DFT results

Q: What does ωB97M-V//r2SCAN+rVV10 give for the reaction N-H* + Hf(NO3)4 → N-Hf(NO3)3* + HNO3 on NH<sub>2</sub>/NH<sub>3</sub>-terminated AlN(0001), with NH<sub>2</sub> on 3/4 and NH<sub>3</sub> on 1/4 of the topmost Al atoms (lateral cell area: 1.00 nm²) (remark: r2SCAN+rVV10 missed its lab check on barriers; a higher saddle may lie on the way; the adsorbed molecule has a nearly broken bond; the polar slab has an unscreened field)?
A: The activation energy E<sub>a</sub> referenced to the adsorbed state is 2.14 eV.

Q: What does HSE06-D3(BJ)//r2SCAN+rVV10 give for the reaction C2H3O2* + H* → AcOH at a full inhibitor layer of acetic acid (bound by AcOH + OH* → C2H3O2* + H2O; 3.4 per nm²) on amorphous WO<sub>3</sub> slab with a surface OH density of 4.1 per nm², modeling the native oxide on tungsten (lateral cell area: 1.46 nm²) (remark: r2SCAN+rVV10 missed its lab check on layers' densities and losses; a higher saddle may lie on the way; one patch of a glass that a learned potential made)?
A: The activation energy barrier is 0.86 eV.

Q: What does HSE06-D3(BJ)//r2SCAN+rVV10 with a ωB97M-V cluster correction give for the etch step (*Ge)(*Si)SiCl2 + Cl(g) → (*Si)SiCl3 + *Ge• (Cl• breaking the Si-Ge back bond, from the Si side; once the site has reacted with 1 Cl2; Ge in place of one of the site's Si neighbours) on Si(100)-(2×1), with one Cl on each dimer atom (1.18 nm² cell) (remark: r2SCAN+rVV10 missed its lab check on barriers; includes the strain of a crowded layer; semilocal DFT tends to lower or remove radicals' barriers)?
A: The activation energy E<sub>a</sub>, referenced to the adsorbed state is 0.06 eV and the activation energy of the reverse reaction is 2.59 eV.

Q: What does RPBE//r2SCAN+rVV10 give for the etch step (*O)2SiF2 + PF3(g) → (*O)SiF3 + *OPF2 (PF3 breaking the Si-O back bond; once the site has reacted with 1 HF) on amorphous SiO<sub>2</sub> with a surface OH density of 4.1 nm⁻² (Si site, starting coordination 2 F (1.57, 1.58 Å) + 2 O (1.60, 1.61 Å), rupture of the 1.61 Å bond, lateral cell area 1.45 nm²) (remark: r2SCAN+rVV10 missed its lab check on barriers; one patch of a glass that a learned potential made; one site of one small amorphous model; the surface is metastable, as it has a lower form)?
A: The forward barrier from the adsorbed state is 2.30 eV, the transition state energy E<sub>TS</sub> referenced to the free reactants is 2.38 eV, the reverse barrier height is 2.20 eV and the overall activation barrier ΔE‡ (largest uphill difference between any state and a subsequent one) is 2.38 eV.

Q: What does r2SCAN+rVV10 give for the reaction SiH3CH3(g) + H* → SiH2CH3* + H2(g) (exchange with a surface group; the two bonds swap partners) at a surface Ge atom next to Si on H-passivated Si(001)-2×1 (periodic cell with a 2.36 nm² cross section) (remark: not checked against measurements)?
A: The forward barrier from the adsorbed state is 2.06 eV, the transition state energy E<sub>TS</sub> referenced to the non-interacting reactants is 1.82 eV and the largest energy rise from any state to any later state along the reaction coordinate, including product desorption is 2.06 eV.

Q: What does rev-vdW-DF2//r2SCAN+rVV10 give for the ligand transfer F* + AlCl(CH3)2 → Cl* + AlF(CH3)2, which hands Cl to a top Ga atom (originally bonded to 3 F and 2 O; already with 2 Cl in place of as many F) on fluorinated (010)-oriented beta-phase Ga<sub>2</sub>O<sub>3</sub>, fluorine areal density 11.6×10¹⁴ cm⁻² (lateral cell area of 1.37 nm²) (remark: r2SCAN+rVV10 missed its lab check on barriers; a higher saddle may lie on the way; the surface is metastable, as it has a lower form)?
A: The activation energy E<sub>a</sub>, referenced to the adsorbed state is 0.75 eV and the apparent activation barrier relative to the separated reactants is -1.14 eV.

Q: What does HSE06-D3(BJ)//r2SCAN+rVV10 give for the reaction O-H* + Hf(MeCp)2Me(OMe) → O-Hf(MeCp)2Me* + MeOH (Hf(MeCp)2Me(OMe) = methoxo(methyl)bis(methylcyclopentadienyl)hafnium) on β-Si3N4(0001) with 6.0 OH and 6.0 NH per nm² (1.50 nm² cell) (remark: r2SCAN+rVV10 missed its lab check on barriers; the slab has a lower form)?
A: The activation energy E<sub>a</sub> referenced to the adsorbed state is 0.78 eV and the ΔE<sub>TS</sub> (vs. separated reactants) is -0.40 eV.

Task: estimate the HSE06-D3(BJ)//r2SCAN+rVV10 result for the reaction BH3(g) → BH2* + H* (dissociative adsorption; BH2 goes to the Sn atom and H to the Si atom) at the two atoms of one dimer (bare Si and bare Sn) on clean Si(001)-(2×1) (2.36 nm² slab cell) (remark: r2SCAN+rVV10 missed its lab check on barriers).
Answer: E<sub>a</sub> (relative to the adsorbed state) 0.25 eV, relative energy of the transition state (zero = separated reactants) -1.33 eV and activation energy of the reverse reaction 0.27 eV